Calculations on interstitial hydrogen close to the interface of o-Hf₀.₅Zr₀.₅O₂(100) with amorphous Al₂O₃ (at a depth of 0.2 Å inside orthorhombic Hf₀.₅Zr₀.₅O₂ measured from interface 2, with 1 O bond(s) in the +1 charge state and 1 Al bond(s) in the -1 charge state) with DFT-r2SCAN (remark: one site in one model; a metastable level in HSE06; the H stays a proton, with its electrons on the stack's own atoms; the same calculation in HSE06 missed its lab check) yield a transition level above valence band of orthorhombic Hf0.5Zr0.5O2 (+1/0) of 4.20 eV. Calculations on AlCo (Pm3̄m) ((110)[001] shear loading, all other σ_ij = 0) with DFT-PBEsol (remark: not checked against measurements) yield an engineering shear strain at the peak stress of 28 %.